DFT results

formula; case; theory; remark; Bader charge of Rh (ground state) [e]; Bader charge of Rh (with the core hole, counting its charge) [e]; range of the initial-state Rh 3d5/2 shifts over the like atoms (highest less lowest) [eV]
clean Rh(111); "surface Rh atom (bonded to 9 Rh, and to N of the adsorbate; 0.1 Å above the adsorbate-free surface's top heavy atom; one of 4 alike) beside reacted Sn(NMe2)4 (split into C6H18N3Sn (on Rh) and C2H6N (on Rh)), θ = 1.01 nm⁻²"; r2SCAN on r2SCAN+rVV10 geometries; other products may be lower; 0.12; -0.01; 0.08